{"formula": "gas-phase electron–GeCl₃(NC₄H₈) collision process yielding the GeCl₂(NC₄H₈)⁺ fragment ion, a neutral Cl atom and 2 free electrons", "case": "ligand: pyrrolidino", "xc": "B2GP-PLYP-D3(BJ)//ωB97X-D3(BJ)", "remark": "not checked against measurements", "thermochemical threshold energy at 0 K [eV]": 10.90}
{"formula": "gas-phase dissociative ionization e⁻ + chd → C6H7⁺ (SMILES [CH]1C=CC=CC1) + H + 2 e⁻", "case": "parent molecule: 1,3-cyclohexadiene", "xc": "B2GP-PLYP-D3(BJ)//ωB97X-D3(BJ)", "remark": "this method's mean absolute error is over its lab check's limit", "thermochemical threshold energy at 0 K [eV]": 9.72}
{"formula": "gas-phase dissociative electron attachment e⁻ + BCl2(OiPr) → BCl(OiPr) + Cl⁻", "xc": "CCSD(T)//ωB97X-D3(BJ)", "remark": "not checked against measurements", "thermochemical threshold energy at 0 K [eV]": 1.60}
{"formula": "gas-phase ion-pair formation e⁻ + InMe(iPr) → InMe⁻ + iPr⁺ + e⁻", "xc": "B2GP-PLYP-D3(BJ)//ωB97X-D3(BJ)", "remark": "not checked against measurements", "thermochemical threshold energy at 0 K [eV]": 7.90}
{"formula": "dissociative attachment of a free electron to GeHF₃ (gas phase, products GeHF₂⁻ and F)", "xc": "PBE0-D3(BJ)//ωB97X-D3(BJ)", "remark": "not checked against measurements", "thermochemical threshold energy at 0 K [eV]": 2.74}
{"formula": "gas-phase ion-pair formation e⁻ + Nb(OEt)4 → Nb(OEt)3⁺ + OEt⁻ + e⁻", "xc": "ωB97M-V//ωB97X-D3(BJ)", "remark": "not checked against measurements", "thermochemical threshold energy at 0 K [eV]": 7.83}
{"formula": "dissociative attachment of a free electron to an isolated YF molecule producing Y and F⁻", "xc": "CCSD(T)//ωB97X-D3(BJ)", "remark": "not checked against measurements; an atom's spin-orbit lowering may be too small", "thermochemical threshold energy at 0 K [eV]": 3.66}
{"formula": "gas-phase dissociative electron attachment e⁻ + Cu(OMe)2 → Cu(OMe)⁻ + OCH3", "xc": "CCSD(T)//ωB97X-D3(BJ)", "remark": "not checked against measurements", "thermochemical threshold energy at 0 K [eV]": 1.52}
{"formula": "the gas-phase ion-pair formation e⁻ + RuO2(OH) → RuO2⁺ + OH⁻ + e⁻", "xc": "r2SCAN-D4//ωB97X-D3(BJ)", "remark": "not checked against measurements", "thermochemical threshold energy at 0 K [eV]": 11.71}
{"formula": "electron-induced heterolytic cleavage of gas-phase NiO into the Ni cation and the O anion", "xc": "PBE0-D3(BJ)//ωB97X-D3(BJ)", "remark": "not checked against measurements; the double hybrid and the other functionals disagree", "thermochemical threshold energy at 0 K [eV]": 10.04}
{"formula": "process YCl₂(NCO)(g) + e⁻ → YCl(NCO)(g) + Cl⁺(g) + 2e⁻", "xc": "CCSD(T)//ωB97X-D3(BJ)", "remark": "not checked against measurements", "thermochemical threshold energy at 0 K [eV]": 18.21}
{"formula": "electron-impact dissociative attachment of CH₂I gas forming CH₂ and I⁻", "xc": "CCSD(T)//ωB97X-D3(BJ)", "remark": "not checked against measurements", "thermochemical threshold energy at 0 K [eV]": -0.20}